Simulation summary

Task: estimate the harmonic transition-state theory on r2SCAN+rVV10//rev-vdW-DF2 result for the reaction MoH2(Cp)* → MoH(Cp)* + H* on Mo(110) (remark: the same calculation in rev-vdW-DF2 missed its lab check on barriers).
Answer: decadic logarithm of the forward rate coefficient in s⁻¹ at 200 °C 9.7, decadic logarithm of the forward rate coefficient in s⁻¹ at 300 °C 10.3, decadic logarithm of the forward rate coefficient in s⁻¹ at 400 °C 10.8 and lg(k_rev/s⁻¹) at 300 °C, site-normalised, unit coverages 8.6

Task: estimate the harmonic transition-state theory on RPBE//rev-vdW-DF2 result for the elementary step SiHF3* → SiHF2* + F* on the Ru/Si-terminated (110) surface of RuSi in the CsCl structure type (remark: a pose with a barely broken bond is lower; the barrier may be too low, as DFT didn't follow the whole path; it probably has a faster way to split; DFT didn't follow the whole path; the reactant is unbound in this method, so this means little).
Answer: decadic logarithm of the forward rate coefficient in s⁻¹ at 200 °C -2.7, decadic logarithm of the forward rate coefficient in s⁻¹ at 300 °C -0.2 and decadic logarithm of the forward rate coefficient in s⁻¹ at 400 °C 1.5

Q: What does harmonic transition-state theory on RPBE//rev-vdW-DF2 give for the reaction CF2* → CF* + F* on Cu(111)?
A: The decadic logarithm of the forward rate coefficient in s⁻¹ at 200 °C is 4.9, the decadic logarithm of the forward rate coefficient in s⁻¹ at 300 °C is 6.4, the decadic logarithm of the forward rate coefficient in s⁻¹ at 400 °C is 7.4 and the lg(k_rev/s⁻¹) at 300 °C, site-normalised, unit coverages is 5.0.

Q: What does harmonic transition-state theory on RPBE//rev-vdW-DF2 give for the reaction SiH3N(C(CH3)(NCH3))(CH3)* → Me-amd* + SiH3* on Si-terminated CoSi2(111) (Me-amd: N,N'-dimethylacetamidinate) (remark: the reactant is unbound in this method, so this means little)?
A: The decadic logarithm of the forward rate coefficient in s⁻¹ at 200 °C is 1.7, the decadic logarithm of the forward rate coefficient in s⁻¹ at 300 °C is 3.4 and the decadic logarithm of the forward rate coefficient in s⁻¹ at 400 °C is 4.7.

Q: What does harmonic transition-state theory on rev-vdW-DF2 give for the reaction Rh(CH2CHCHCH2)(Cp)* → Rh(CH2CHCHCH2)* + (Cp)* on Rh(111) (remark: this method missed its lab check on barriers; the saddle has no imaginary mode on a rigid slab)?
A: The decadic logarithm of the forward rate coefficient in s⁻¹ at 200 °C is 12.3, the decadic logarithm of the forward rate coefficient in s⁻¹ at 300 °C is 12.3, the decadic logarithm of the forward rate coefficient in s⁻¹ at 400 °C is 12.3, the lg(k_rev/s⁻¹) at 300 °C, site-normalised, unit coverages is 7.4 and the log10 γ at 300 °C, γ = reaction probability per gas-surface collision is 0.0.

Task: estimate the harmonic transition-state theory on RPBE//rev-vdW-DF2 result for the reaction Ru(acac)2(CO)2* → Ru(acac)(CO)2* + acac* on Ru(0001) (acac: acetylacetonate) (remark: DFT didn't follow the whole path; the reactant is unbound in this method, so this means little).
Answer: decadic logarithm of the forward rate coefficient in s⁻¹ at 200 °C 4.8, decadic logarithm of the forward rate coefficient in s⁻¹ at 300 °C 6.3 and decadic logarithm of the forward rate coefficient in s⁻¹ at 400 °C 7.4

Q: What does harmonic transition-state theory on RPBE//rev-vdW-DF2 give for the cleavage of cyclo[CH(SiH3)CHCHCHCH]* to give C5H5* and SiH3* over Si-terminated IrSi(011) (unit cell with b < a < c) (remark: a much lower path may exist; it probably has a faster way to split)?
A: The decadic logarithm of the forward rate coefficient in s⁻¹ at 200 °C is -13.1, the decadic logarithm of the forward rate coefficient in s⁻¹ at 300 °C is -8.7, the decadic logarithm of the forward rate coefficient in s⁻¹ at 400 °C is -5.6, the lg(k_rev/s⁻¹) at 300 °C, site-normalised, unit coverages is -15.5 and the log10 γ at 300 °C, γ = reaction probability per gas-surface collision is -24.1.

Task: estimate the harmonic transition-state theory on optB88-vdW//rev-vdW-DF2 result for the reaction PO* → O* + P* on Ir(111) (remark: the same calculation in rev-vdW-DF2 missed its lab check on barriers).
Answer: decadic logarithm of the forward rate coefficient in s⁻¹ at 200 °C -2.7, decadic logarithm of the forward rate coefficient in s⁻¹ at 300 °C 0.0, decadic logarithm of the forward rate coefficient in s⁻¹ at 400 °C 1.9 and lg(k_rev/s⁻¹) at 300 °C, site-normalised, unit coverages 3.0

Q: What does harmonic transition-state theory on RPBE//rev-vdW-DF2 give for SiClN(CH3)2* → N(CH3)2* + SiCl* on the Si-terminated C49-TiSi2(021) surface (a < c < b)?
A: The decadic logarithm of the forward rate coefficient in s⁻¹ at 200 °C is 11.3, the decadic logarithm of the forward rate coefficient in s⁻¹ at 300 °C is 11.6, the decadic logarithm of the forward rate coefficient in s⁻¹ at 400 °C is 11.9 and the lg(k_rev/s⁻¹) at 300 °C, site-normalised, unit coverages is 8.7.

Task: estimate the harmonic transition-state theory on r2SCAN+rVV10//rev-vdW-DF2 result for *CNH → *CN + *H on the N/Ti-terminated TiN(100) facet (remark: the same calculation in rev-vdW-DF2 missed its lab check on barriers).
Answer: decadic logarithm of the forward rate coefficient in s⁻¹ at 200 °C 8.7, decadic logarithm of the forward rate coefficient in s⁻¹ at 300 °C 9.8, decadic logarithm of the forward rate coefficient in s⁻¹ at 400 °C 10.7 and lg(k_rev/s⁻¹) at 300 °C, site-normalised, unit coverages 3.3

Q: What does harmonic transition-state theory on rev-vdW-DF2 give for the reaction SiHF(a) → SiF(a) + H(a) on PtSi(011), Si termination, b < a < c axis convention (remark: this method missed its lab check on barriers; the barrier may be too low, as DFT didn't follow the whole path)?
A: The decadic logarithm of the forward rate coefficient in s⁻¹ at 200 °C is 8.7, the decadic logarithm of the forward rate coefficient in s⁻¹ at 300 °C is 9.5, the decadic logarithm of the forward rate coefficient in s⁻¹ at 400 °C is 10.0 and the lg(k_rev/s⁻¹) at 300 °C, site-normalised, unit coverages is 5.7.

Task: estimate the harmonic transition-state theory on RPBE//rev-vdW-DF2 result for the reaction Ti(CH3)2(Cp)* → Ti(CH3)2* + (Cp)* on Al-terminated Al3Ti(110) (remark: only an estimate, as no saddle converged).
Answer: decadic logarithm of the forward rate coefficient in s⁻¹ at 200 °C 0.0, decadic logarithm of the forward rate coefficient in s⁻¹ at 300 °C 2.2, decadic logarithm of the forward rate coefficient in s⁻¹ at 400 °C 3.8 and lg(k_rev/s⁻¹) at 300 °C, site-normalised, unit coverages 4.9